Computed values

Q: What does transition-state theory on HSE06-D3(BJ)//r2SCAN+rVV10 give for the reaction O-H* + HfCpCl3 → O-HfCl3* + CpH (HfCpCl3 = trichloro(cyclopentadienyl)hafnium) at a full inhibitor layer of (dimethylamino)trimethylsilane (bound by SiMe3(NMe2) + H* → SiC3H9* + C2H7N; 2.5 per nm²) on a-HfO2 with an OH site density of 6.7 sites/nm² (in-plane cell area 1.19 nm², pressure of the gas 10 Pa) (remark: not checked against measurements; one patch of a glass that a learned potential made; with estimated vibrations)?
A: The log10[k(250 °C)/s⁻¹] for the adsorbed precursor state reacting is -4.4.

Task: estimate the transition-state theory on optB88-vdW//r2SCAN+rVV10 result for the reaction SiH3(NiPr2) → SiH3* + NiPr2* (SiH3(NiPr2) = (diisopropylamino)silane) on clean Mo(110) surface (in-plane cell area 1.12 nm², pressure of the gas 10 Pa) (remark: r2SCAN+rVV10 missed its lab check on sticking probabilities; with estimated vibrations).
Answer: log10[k(250 °C)/s⁻¹] for the adsorbed precursor state reacting 7.1

Task: estimate the transition-state theory on optB88-vdW//r2SCAN+rVV10 result for the reaction N-H* + Ru(tmm)(CO)3 → N-Ru(CO)3(tmm·H)* (Ru(tmm)(CO)3 = tricarbonyl(trimethylenemethane)ruthenium) at a full inhibitor layer of acetic acid (bound by AcOH + NH2* → C2H3O2* + NH3; 4.3 per nm²), less one molecule per cell, on amorphous Si3N4 with 4.3 NH2 and 4.3 NH per nm² (1.16 nm² cell, gas at 10 Pa) (remark: not checked against measurements; from a constrained structure, not a true saddle; its edge-sharing tetrahedra may be unusually reactive; one patch of a glass that a learned potential made; the slab has a lower form; the true top may be higher; with estimated vibrations).
Answer: log10[k(250 °C)/s⁻¹] for the adsorbed precursor state reacting -0.1

Task: estimate the transition-state theory on ωB97M-V//r2SCAN+rVV10 result for the reaction O-H* + Mo(MeCp)(CO)2(NO) → O-Mo(CO)2(NO)* + MeCpH (Mo(MeCp)(CO)2(NO) = dicarbonyl(methylcyclopentadienyl)(nitrosyl)molybdenum) at a full inhibitor layer of acetic acid (bound by AcOH + OH* → C2H3O2* + H2O; 5.4 per nm²) on a-Al2O3 with an OH site density of 7.2 sites/nm² (in-plane cell area 1.11 nm², pressure of the gas 10 Pa) (remark: not checked against measurements; one patch of a glass that a learned potential made; the reference layer relaxed to a lower form; the slab has a lower form; with estimated vibrations).
Answer: log10[k(250 °C)/s⁻¹] for the adsorbed precursor state reacting -20.8

Task: estimate the transition-state theory on ωB97M-V//r2SCAN+rVV10 result for the reaction O-[C3H9Si]* + MoO2Cl2 → O-MoO2Cl* + [C3H9Si]Cl at a full inhibitor layer of (dimethylamino)trimethylsilane (bound by SiMe3(NMe2) + H* → SiC3H9* + C2H7N; 3.0 per nm²), less one molecule per cell, on hydroxylated m-ZrO2(-111), bridging OH coverage 4.5 nm⁻² (in-plane cell area 1.33 nm², pressure of the gas 10 Pa) (remark: not checked against measurements; with estimated vibrations).
Answer: log10[k(400 °C)/s⁻¹] for the adsorbed precursor state reacting 2.7

Task: estimate the transition-state theory on ωB97M-V//r2SCAN+rVV10 result for the reaction MoO2Br* + H2 → MoHOBr(OH)* on amorphous SiO2 with 4.1 OH nm⁻² after the reaction O-H* + MoO2Br2 → O-MoO2Br* + HBr (in-plane cell area 1.45 nm², pressure of the gas 10 Pa) (remark: not checked against measurements; a lower path may exist; one patch of a glass that a learned potential made; the slab has a lower form; with estimated vibrations).
Answer: log10[k(250 °C)/s⁻¹] for the adsorbed precursor state reacting -4.2

Task: estimate the transition-state theory on rev-vdW-DF2//r2SCAN+rVV10 result for the reaction [C6H6N]* + Ru(PhEt)(Et-chd) → [C6H6N]Ru(PhEt)* + Et-chd (Ru(PhEt)(Et-chd) = (1-ethyl-1,4-cyclohexadiene)(ethylbenzene)ruthenium) at a full inhibitor layer of aniline (bound by aniline → C6H6N* + ½ H2; 1.9 per nm²), less one molecule per cell, on clean Ru(0001) surface (in-plane cell area 1.57 nm², pressure of the gas 10 Pa) (remark: not checked against measurements; from a constrained structure, not a true saddle; with estimated vibrations).
Answer: log10[k(250 °C)/s⁻¹] for the adsorbed precursor state reacting -18.7

Q: What does transition-state theory on optB88-vdW//r2SCAN+rVV10 give for the reaction Hf(OiPr)4 → C12H27HfO4* + H* (by C-H scission; Hf(OiPr)4 = tetraisopropoxohafnium) at a full inhibitor layer of acetylacetone (enol) (bound by Hacac → C5H7O2* + ½ H2; 2.7 per nm²) on clean Cu(111) surface (in-plane cell area 1.48 nm², pressure of the gas 10 Pa) (remark: not checked against measurements; an unconfirmed saddle; the inhibitors move aside, over an unknown barrier; with estimated vibrations)?
A: The log10[k(250 °C)/s⁻¹] for the adsorbed precursor state reacting is 3.3.